Computed values

Q: What does r2SCAN on HSE06 geometries give for a vacancy of O in HfZrO4 in Pc (polar orthorhombic phase, Hf and Zr in alternate (001) planes, charge -1, spin 1/2, on the O site with 2 Hf and 2 Zr at a mean 2.19 Å, about C1 symmetry, nucleus: Zr with 6 O at 2.10 to 2.42 Å, with the most spin)?
A: The net spin within the atom's Voronoi cell is 0.286 electrons.

Q: What does HSE give for interstitial N in β-Si3N4 in P63/m (charge 0, spin 1/2, about Cs symmetry, nucleus: Si with 4 N at 1.70 to 1.71 Å, 2.81 Å from the atom with the most spin)?
A: The net spin within the atom's Voronoi cell is 0.008 electrons, the PAW-sphere s spin population of the atom is -0.002 electrons, the l = 1 component of the spin population in the atom's PAW sphere is -0.004 electrons and the atomic d spin population ρ_d (PAW sphere) is 0.007 electrons.

Task: estimate the HSE result for the point defect C(Al) in wurtzite aluminum nitride (charge 0, spin 1/2, about Cs symmetry, nucleus: Al with 4 N at 1.87 to 1.94 Å, 2.76 Å from the atom with the most spin, mean of 2 alike).
Answer: net spin within the atom's Voronoi cell 0.010 electrons, PAW-sphere s spin population of the atom 0.002 electrons, l = 1 component of the spin population in the atom's PAW sphere 0.003 electrons and atomic d spin population ρ_d (PAW sphere) 0.001 electrons

Task: estimate the HSE result for N(O)-H(i) in monoclinic zirconium oxide in P21/c, No. 14 (charge +1, spin 1/2, on the O site with 3 Zr at a mean 2.09 Å, about C1 symmetry, nucleus: Zr with 6 O at 2.10 to 2.22 Å, 1 N at 2.22 Å and 1 H at 2.38 Å, 2.22 Å from the atom with the most spin) (remark: this charge is never the stable one).
Answer: net spin within the atom's Voronoi cell -0.003 electrons, PAW-sphere s spin population of the atom -0.002 electrons and atomic d spin population ρ_d (PAW sphere) -0.005 electrons

Task: estimate the HSE result for Ti on C's site in C in Fd-3m (charge -1, spin 1/2, about D2d symmetry, nucleus: Ti with 12 C at 1.85 to 2.58 Å, part of the defect and with the most spin).
Answer: net spin within the atom's Voronoi cell 0.737 electrons, PAW-sphere s spin population of the atom 0.009 electrons, l = 1 component of the spin population in the atom's PAW sphere 0.003 electrons and atomic d spin population ρ_d (PAW sphere) 0.742 electrons

Task: estimate the r2SCAN on HSE06 geometries result for a vacancy of La in hexagonal La2O3 in P-3m1 (charge -2, spin 1/2, about Cs symmetry, nucleus: La with 8 O at 2.34 to 2.88 Å, 2.75 Å from the atom with the most spin) (remark: this charge is never the stable one; the state is in doubt).
Answer: net spin within the atom's Voronoi cell -0.007 electrons

Task: estimate the DD-PBE0 on HSE06 geometries result for Ti(Si)-V(Si) in 4H-silicon carbide (4H polytype, charge -3, spin 1/2, on the hexagonal site of Si and the quasi-cubic site of Si, about C1 symmetry, nucleus: Si with 4 C at 1.83 to 1.91 Å, 1.83 Å from the atom with the most spin, the lower in isotropic coupling's size of 2 such).
Answer: net spin within the atom's Voronoi cell 0.011 electrons

Task: estimate the HSE result for the point defect Pt(Si) in silicon-I (charge +1, spin 1/2, about C3v symmetry, nucleus: Si with 4 Si at 2.35 to 2.37 Å, 6.04 Å from the atom with the most spin, mean of 3 alike).
Answer: net spin within the atom's Voronoi cell 0.038 electrons, PAW-sphere s spin population of the atom 0.003 electrons, l = 1 component of the spin population in the atom's PAW sphere 0.015 electrons and atomic d spin population ρ_d (PAW sphere) 0.001 electrons

Q: What does r2SCAN on HSE06 geometries give for Al on In's site in bixbyite In2O3 in Ia-3 (charge +1, spin 1/2, on the In site with 6 O at a mean 2.19 Å, about C2 symmetry, nucleus: Al with 6 O at 1.93 to 2.00 Å, part of the defect, 1.93 Å from the atom with the most spin)?
A: The net spin within the atom's Voronoi cell is -0.011 electrons.

Task: estimate the DD-PBE0 on HSE06 geometries result for the point defect Mo(i) in monoclinic hafnium dioxide (charge +2, spin 1, about Ci symmetry, nucleus: Hf with 7 O at 2.03 to 2.25 Å, 3.3 Å from the atom with the most spin, mean of 2 alike) (remark: the ground state is unsure).
Answer: net spin within the atom's Voronoi cell 0.000 electrons

Task: estimate the HSE result for the point defect Fe(Ga) in IGZO (InGaZnO4) in P2/m, No. 10 (Ga and Zn ordered in rows, charge 0, spin 5/2, about Cs symmetry, nucleus: Fe with 5 O at 1.89 to 2.17 Å, part of the defect and with the most spin).
Answer: net spin within the atom's Voronoi cell 4.253 electrons, PAW-sphere s spin population of the atom 0.013 electrons, l = 1 component of the spin population in the atom's PAW sphere 0.046 electrons and atomic d spin population ρ_d (PAW sphere) 4.138 electrons

Q: What does DD-PBE0 on HSE06 geometries give for the point defect V(O) in rutile titania in P42/mnm, No. 136 (charge +1, spin 1/2, about Cs symmetry, nucleus: Ti with 6 O at 1.99 to 2.05 Å, with the most spin) (remark: the defect's images may have set the spin's place; its structure isn't quite that of the measured centre)?
A: The net spin within the atom's Voronoi cell is 0.584 electrons.